With PBEsol, we obtain for CaNi4O8 in No. 166 (biaxially strained by +1% in the (0001) plane) a total magnetic moment per atom of 0.14 Bohr magnetons per atom.

Calculations on Hf2TiMnAl3 in No. 183 with SCAN+rVV10 (remark: doubtful) yield a total magnetic moment per atom of 0.30 Bohr magnetons per atom.

Calculations on L10 MnPd with r2SCAN+SOC yield a total magnetic moment per atom of 0.00 Bohr magnetons per atom.

With vdW-DF-cx, we obtain for MnPSe4 in No. 2 a total magnetic moment per atom of 0.36 Bohr magnetons per atom.

Calculations on half-Heusler ErPtBi (biaxially strained by +2% in the (001) plane) with optB86b-vdW+U yield a total magnetic moment per atom of 1.01 Bohr magnetons per atom.

Calculations on K2VMnF6 in No. 225 with PBEsol yield a total magnetic moment per atom of 0.20 Bohr magnetons per atom.

With PBEsol, we obtain for VRh in Pm-3m a total magnetic moment per atom of 0.80 Bohr magnetons per atom.

Calculations on PdNiF6 in No. 148 ([0001], [11-20] shear strain component = +1.5%) with WC yield a total magnetic moment per atom of 0.25 Bohr magnetons per atom. In the lab, unstrained PdNiF6 (LiSbF6 type, R-3) shows a saturation moment per atom of 0.177 μB (4.2 K, magnetization vs 1/H).

With r2SCAN+rVV10, we obtain for NaFe2IO6 in No. 146 a total magnetic moment per atom of 0.00 Bohr magnetons per atom.

Calculations on MnZnSn in No. 129 (at the lattice parameters of MnZnGe) with r2SCAN yield a total magnetic moment per atom of 1.04 Bohr magnetons per atom.

With LDA, we obtain for SrRuTeO6 in P312 a total magnetic moment per atom of 0.22 Bohr magnetons per atom.

With vdW-DF2, we obtain for Ag2NiGeS4 in I-4 a total magnetic moment per atom of 0.25 Bohr magnetons per atom.